| formula | system | functional | remark | energy relative to the average O site (charge +2) [eV] |
|---|---|---|---|---|
| vacant O site in low-density amorphous InGaZnO4 (mass density 5.24 g/cm³) | mean over O sites bonded to 4 In | DFT-r2SCAN | a learned potential made the glass; not checked against measurements | -0.10 |